Calculated properties

With r2SCAN+rVV10, we obtain for a free-standing (100) film of 8 cation layers cut from tetragonal (P42/nmc) Hf0.5Zr0.5O2 (indexed on a 3.6 × 3.6 × 5.2 Å cell, Hf and Zr in alternate planes, with 1 × (3 O replaced by 2 N) on each face per 37 Å² cell) (remark: not checked against measurements; it may have no barrier to the lower form; only metastable) a mean bond length of N bound to 3 cations (at the face with the lower vacuum level) of 2.14 Å, a mean Bader charge of N bound to 3 cations (at the face with the lower vacuum level) of -1.75 e, a mean bond length of O bound to 3 cations (at the face with the lower vacuum level) of 2.11 Å and a mean Bader charge of O bound to 3 cations (at the face with the lower vacuum level) of -1.32 e.

Calculations on a free-standing (100)-cut membrane of rutile-structured TiO2 (P42/mnm) comprising 6 cationic layers (2×2 cell, with 1 × (3 O replaced by 2 N) on each face per 54 Å² cell) with r2SCAN+rVV10 (remark: not checked against measurements) yield a mean bond length of N bound to 3 cations (at the face with the higher vacuum level) of 1.89 Å, a mean Bader charge of N bound to 3 cations (at the face with the higher vacuum level) of -1.37 e, a mean bond length of O bound to 2 cations (at the face with the higher vacuum level) of 1.83 Å, a mean Bader charge of O bound to 2 cations (at the face with the higher vacuum level) of -1.10 e, a mean bond length of O bound to 3 cations (at the face with the higher vacuum level) of 2.00 Å and a mean Bader charge of O bound to 3 cations (at the face with the higher vacuum level) of -1.21 e.